compound	case	functional	remark	result
cubic diamond (carbon)	substitutional Nb (Nb_C), charge 0, spin 1/2, about D2d symmetry, nucleus: C with 3 C at 1.49 to 1.50 Å and 1 Nb at 1.89 Å, 1.89 Å from the atom with the most spin, mean of 4 alike	PBEsol on HSE06 geometries	-	A_iso(¹³C) -9.47 MHz; ¹³C anisotropic hyperfine parameter b (A∥ = a + 2b) -0.77 MHz; integrated spin magnetization in the atom's Voronoi volume 0.026 electrons
4H-carborundum	Au atom occupying a Si lattice site (Au_Si), 4H polytype, charge +1, spin 1, on the hexagonal site of Si, about Cs symmetry, nucleus: C with 3 Si at 1.86 Å and 1 Au at 2.12 Å, 3.47 Å from the atom with the most spin	r²SCAN on HSE06 geometries	the ground state is unsure; in a test radical the isotropic part was over 25% off the all-electron value	A_iso(¹³C) 29.9 MHz; ¹³C anisotropic hyperfine parameter b (A∥ = a + 2b) 17.2 MHz